Within HSE03, Nb3Ta4V in P4/mmm is found to have an electronic DOS in a window of about ±0.4 eV centered on the Fermi energy of 1.243 states/eV per atom.
Within r²SCAN, Zr-site Pb (PbZr) in WC-type zirconium monotelluride (1 of 18 replaced) is found to have an electronic DOS in a window of about ±0.4 eV centered on the Fermi energy of 0.319 states/eV per atom.